{"formula": "trigonal Rb2KTa2NbO9", "sg": "#156", "xc": "MACE-MPA-0 (machine-learned potential)", "VRH shear modulus G [GPa]": 34.94, "VRH-averaged elastic modulus E [GPa]": 93.74, "second-order elastic constant C11 [GPa]": 200.9, "second-order elastic constant C12 [GPa]": 66.27, "second-order elastic constant C13 [GPa]": 35.91, "second-order elastic constant C33 [GPa]": 210.3}
{"formula": "orthorhombic CuGaSeTe", "sg": "#24", "xc": "r2SCAN", "VRH shear modulus G [GPa]": 29.71, "VRH-averaged elastic modulus E [GPa]": 76.61, "ν_VRH": 0.289, "isotropic aggregate VP [km/s]": 4.175, "transverse acoustic velocity vT in polycrystalline form [km/s]": 2.274, "Debye characteristic temperature from elastic data [K]": 259.8}
{"formula": "trigonal Ag2Ti2HfS6", "sg": "#162", "xc": "MACE-MPA-0 (machine-learned potential)", "VRH shear modulus G [GPa]": 13.45, "VRH-averaged elastic modulus E [GPa]": 37.91, "second-order elastic constant C11 [GPa]": 111.3, "second-order elastic constant C12 [GPa]": 40.67, "second-order elastic constant C13 [GPa]": 53.10, "second-order elastic constant C33 [GPa]": 110.9}
{"formula": "monoclinic Pd6In3Sn5", "sg": "#8", "xc": "PET-OMAD-S (machine-learned potential)", "VRH shear modulus G [GPa]": 23.58, "VRH-averaged elastic modulus E [GPa]": 65.47, "Γ-point frequency of the computational cell's topmost phonon branch [cm-1]": 206.9, "formation energy referenced to the C2/m phases of Pd3In4 and Pd3Sn4 [meV/atom]": -14.71, "ν_VRH": 0.389, "isotropic aggregate VP [km/s]": 3.773}
{"formula": "cubic TaNbWMo", "sg": "#216", "xc": "PET-MAD-S 1.6 (machine-learned potential)", "VRH shear modulus G [GPa]": 64.10, "VRH-averaged elastic modulus E [GPa]": 170.2, "second-order elastic constant C11 [GPa]": 249.9, "second-order elastic constant C12 [GPa]": 121.4, "second-order elastic constant C44 [GPa]": 64.00, "ν_VRH": 0.327, "expt.": "TaNbWMo (Im-3m): Young's modulus 220 GPa"}
{"formula": "rhombohedral HgZn4S3Te2", "sg": "#160", "xc": "Stillinger-Weber (force field)", "VRH shear modulus G [GPa]": 33.76, "VRH-averaged elastic modulus E [GPa]": 89.94, "second-order elastic constant C11 [GPa]": 156.6, "second-order elastic constant C12 [GPa]": 79.46, "second-order elastic constant C13 [GPa]": 56.06, "second-order elastic constant C33 [GPa]": 120.2}
{"formula": "monoclinic Nb2WSi3Ge3", "sg": "#5", "xc": "PET-OMAD-S (machine-learned potential)", "VRH shear modulus G [GPa]": 116.3, "VRH-averaged elastic modulus E [GPa]": 284.0, "Γ-point frequency of the computational cell's topmost phonon branch [cm-1]": 355.7, "formation energy referenced to the C222 phases of Nb2WSi6 and Nb2WGe6 [meV/atom]": 19.29, "ν_VRH": 0.220, "isotropic aggregate VP [km/s]": 6.215}
{"formula": "cubic MgIrNiGa", "sg": "#216", "xc": "MACE-MPA-0 (machine-learned potential)", "VRH shear modulus G [GPa]": 48.01, "VRH-averaged elastic modulus E [GPa]": 130.3, "second-order elastic constant C11 [GPa]": 179.2, "second-order elastic constant C12 [GPa]": 138.8, "second-order elastic constant C44 [GPa]": 84.55, "ν_VRH": 0.357}
{"formula": "orthorhombic Zr2Ir3Ni3", "sg": "#47", "xc": "SevenNet-0 (machine-learned potential)", "VRH shear modulus G [GPa]": 53.92, "VRH-averaged elastic modulus E [GPa]": 148.5, "ν_VRH": 0.377}
{"formula": "Hf2PtS6", "sg": "C2/m", "xc": "MACE-MPA-0+D3(BJ) (machine-learned potential)", "VRH shear modulus G [GPa]": 20.59, "VRH-averaged elastic modulus E [GPa]": 53.23, "Γ-point frequency of the computational cell's topmost phonon branch [cm-1]": 333.4, "ν_VRH": 0.293}
{"formula": "Ga8SeS7", "sg": "Cm", "xc": "PET-MAD-S 1.6+D3(BJ) (machine-learned potential)", "VRH shear modulus G [GPa]": 22.12, "VRH-averaged elastic modulus E [GPa]": 55.65, "Γ-point frequency of the computational cell's topmost phonon branch [cm-1]": 376.3, "formation energy referenced to the P-6m2 phases of GaSe and GaS [meV/atom]": 3.625, "ν_VRH": 0.258}
{"formula": "trigonal Ta2Nb", "sg": "#164", "xc": "PET-MAD-S 1.6 (machine-learned potential)", "VRH shear modulus G [GPa]": 26.27, "VRH-averaged elastic modulus E [GPa]": 73.64, "second-order elastic constant C11 [GPa]": 166.8, "second-order elastic constant C12 [GPa]": 107.7, "second-order elastic constant C13 [GPa]": 100.0, "second-order elastic constant C33 [GPa]": 174.8}
{"formula": "orthorhombic Sc5PBi2As2", "sg": "#44", "xc": "PET-OMat-S (machine-learned potential)", "VRH shear modulus G [GPa]": 38.76, "VRH-averaged elastic modulus E [GPa]": 98.78, "Γ-point frequency of the computational cell's topmost phonon branch [cm-1]": 291.7, "formation energy referenced to the Immm phases of Sc5PBi4 and Sc5PAs4 [meV/atom]": 48.44, "ν_VRH": 0.274, "isotropic aggregate VP [km/s]": 4.570}
{"formula": "monoclinic Mn3Ir2Se8", "sg": "#12", "xc": "MACE-MPA-0 (machine-learned potential)", "remark": "not the ground state", "VRH shear modulus G [GPa]": 14.95, "VRH-averaged elastic modulus E [GPa]": 40.00, "Γ-point frequency of the computational cell's topmost phonon branch [cm-1]": 230.4, "ν_VRH": 0.337, "isotropic aggregate VP [km/s]": 3.018, "transverse acoustic velocity vT in polycrystalline form [km/s]": 1.496}
{"formula": "monoclinic BaCa4TeSe4", "sg": "#12", "xc": "PET-OMAD-S (machine-learned potential)", "VRH shear modulus G [GPa]": 27.49, "VRH-averaged elastic modulus E [GPa]": 68.17, "Γ-point frequency of the computational cell's topmost phonon branch [cm-1]": 205.4, "formation energy referenced to the C2/m phases of BaCa4Te5 and BaCa4Se5 [meV/atom]": 6.586, "ν_VRH": 0.240, "isotropic aggregate VP [km/s]": 4.302}
{"formula": "tetragonal ordered ZnS0.75Te0.25", "sg": "#121", "xc": "SevenNet-l3i5 (machine-learned potential)", "VRH shear modulus G [GPa]": 24.22, "VRH-averaged elastic modulus E [GPa]": 64.29, "second-order elastic constant C11 [GPa]": 81.38, "second-order elastic constant C12 [GPa]": 51.71, "second-order elastic constant C13 [GPa]": 52.30, "second-order elastic constant C33 [GPa]": 82.96}
{"formula": "rhombohedral Ba2Pt6GeAs", "sg": "#166", "xc": "PET-MAD-S 1.6 (machine-learned potential)", "VRH shear modulus G [GPa]": 33.92, "VRH-averaged elastic modulus E [GPa]": 92.96, "second-order elastic constant C11 [GPa]": 190.7, "second-order elastic constant C12 [GPa]": 93.12, "second-order elastic constant C13 [GPa]": 87.89, "second-order elastic constant C33 [GPa]": 162.0}
{"formula": "Y4RuIr2", "sg": "R-3m", "xc": "PET-OMAD-S (machine-learned potential)", "VRH shear modulus G [GPa]": 37.85, "VRH-averaged elastic modulus E [GPa]": 101.1, "second-order elastic constant C11 [GPa]": 148.9, "second-order elastic constant C12 [GPa]": 72.53, "second-order elastic constant C13 [GPa]": 85.55, "second-order elastic constant C33 [GPa]": 137.0}
{"formula": "orthorhombic ScInGa2O6", "sg": "#44", "xc": "MACE-MPA-0 (machine-learned potential)", "VRH shear modulus G [GPa]": 72.06, "VRH-averaged elastic modulus E [GPa]": 188.7, "Γ-point frequency of the computational cell's topmost phonon branch [cm-1]": 628.2, "formation energy referenced to the P63/mmc phases of InGaO3 and ScGaO3 [meV/atom]": 14.62, "ν_VRH": 0.309, "isotropic aggregate VP [km/s]": 6.819}
{"formula": "monoclinic AuAlSe2", "sg": "#12", "xc": "r2SCAN", "VRH shear modulus G [GPa]": 22.77, "VRH-averaged elastic modulus E [GPa]": 61.58, "ν_VRH": 0.352, "isotropic aggregate VP [km/s]": 3.794, "transverse acoustic velocity vT in polycrystalline form [km/s]": 1.814, "Debye characteristic temperature from elastic data [K]": 213.9}
{"formula": "orthorhombic HfZrMo2Si2", "sg": "#31", "xc": "SevenNet-l3i5 (machine-learned potential)", "VRH shear modulus G [GPa]": 55.48, "VRH-averaged elastic modulus E [GPa]": 149.2, "Γ-point frequency of the computational cell's topmost phonon branch [cm-1]": 368.9, "formation energy referenced to the Pnma phases of HfMoSi and ZrMoSi [meV/atom]": -0.113, "ν_VRH": 0.344, "isotropic aggregate VP [km/s]": 5.240}
{"formula": "monoclinic SrLaO4", "sg": "#12", "xc": "SevenNet-l3i5 (machine-learned potential)", "VRH shear modulus G [GPa]": 24.15, "VRH-averaged elastic modulus E [GPa]": 63.43, "ν_VRH": 0.313, "isotropic aggregate VP [km/s]": 4.295, "transverse acoustic velocity vT in polycrystalline form [km/s]": 2.241, "Debye characteristic temperature from elastic data [K]": 291.9}
{"formula": "monoclinic Ba2GeNAs", "sg": "#11", "xc": "PBEsol", "VRH shear modulus G [GPa]": 21.68, "VRH-averaged elastic modulus E [GPa]": 55.97, "ν_VRH": 0.291, "isotropic aggregate VP [km/s]": 3.625, "transverse acoustic velocity vT in polycrystalline form [km/s]": 1.968, "Debye characteristic temperature from elastic data [K]": 221.0}
{"formula": "tetragonal ScMnGe", "sg": "#129", "xc": "r2SCAN", "remark": "doubtful", "VRH shear modulus G [GPa]": 68.27, "VRH-averaged elastic modulus E [GPa]": 164.2, "second-order elastic constant C11 [GPa]": 162.3, "second-order elastic constant C12 [GPa]": 72.97, "second-order elastic constant C13 [GPa]": 40.41, "second-order elastic constant C33 [GPa]": 196.7}
{"formula": "tetragonal MgAg2TiS4", "sg": "#82", "xc": "PET-OMat-S+D3(BJ) (machine-learned potential)", "VRH shear modulus G [GPa]": 8.29, "VRH-averaged elastic modulus E [GPa]": 23.84, "second-order elastic constant C11 [GPa]": 74.42, "second-order elastic constant C12 [GPa]": 59.80, "second-order elastic constant C13 [GPa]": 58.40, "second-order elastic constant C33 [GPa]": 69.07}
{"formula": "monoclinic AgSbO2", "sg": "#11", "xc": "SevenNet-l3i5 (machine-learned potential)", "VRH shear modulus G [GPa]": 10.24, "VRH-averaged elastic modulus E [GPa]": 27.00, "Γ-point frequency of the computational cell's topmost phonon branch [cm-1]": 623.5, "ν_VRH": 0.319, "isotropic aggregate VP [km/s]": 2.567, "transverse acoustic velocity vT in polycrystalline form [km/s]": 1.324}
{"formula": "monoclinic CoIrCu4In6", "sg": "#12", "xc": "PET-OMat-S (machine-learned potential)", "VRH shear modulus G [GPa]": 14.38, "VRH-averaged elastic modulus E [GPa]": 41.07, "Γ-point frequency of the computational cell's topmost phonon branch [cm-1]": 167.9, "ν_VRH": 0.428, "isotropic aggregate VP [km/s]": 3.419, "transverse acoustic velocity vT in polycrystalline form [km/s]": 1.210}
{"formula": "rhombohedral HgZn3Se2Te2", "sg": "#160", "xc": "PBEsol", "VRH shear modulus G [GPa]": 20.42, "VRH-averaged elastic modulus E [GPa]": 54.17, "second-order elastic constant C11 [GPa]": 80.87, "second-order elastic constant C12 [GPa]": 36.18, "second-order elastic constant C13 [GPa]": 34.27}
{"formula": "orthorhombic Cd5ZnS4Se2", "sg": "#25", "xc": "Stillinger-Weber (force field)", "VRH shear modulus G [GPa]": 37.83, "VRH-averaged elastic modulus E [GPa]": 94.37, "ν_VRH": 0.247, "isotropic aggregate VP [km/s]": 4.710, "transverse acoustic velocity vT in polycrystalline form [km/s]": 2.729, "Debye characteristic temperature from elastic data [K]": 308.9}
{"formula": "LaCuO3", "sg": "P21/c", "xc": "SevenNet-0 (machine-learned potential)", "VRH shear modulus G [GPa]": 24.59, "VRH-averaged elastic modulus E [GPa]": 61.89, "ν_VRH": 0.258, "isotropic aggregate VP [km/s]": 3.732, "transverse acoustic velocity vT in polycrystalline form [km/s]": 2.131, "Debye characteristic temperature from elastic data [K]": 283.6}
{"formula": "tetragonal Cs2CuMnCl6", "sg": "#139", "xc": "PBEsol", "VRH shear modulus G [GPa]": 11.76, "VRH-averaged elastic modulus E [GPa]": 28.37, "second-order elastic constant C11 [GPa]": 27.99, "second-order elastic constant C12 [GPa]": 5.54, "second-order elastic constant C13 [GPa]": 9.70, "second-order elastic constant C33 [GPa]": 44.19}
{"formula": "GaAl3AsSb3", "sg": "P3m1", "xc": "MACE-MPA-0 (machine-learned potential)", "VRH shear modulus G [GPa]": 25.65, "VRH-averaged elastic modulus E [GPa]": 66.33, "second-order elastic constant C11 [GPa]": 87.26, "second-order elastic constant C12 [GPa]": 38.49, "second-order elastic constant C13 [GPa]": 31.42, "second-order elastic constant C33 [GPa]": 104.0}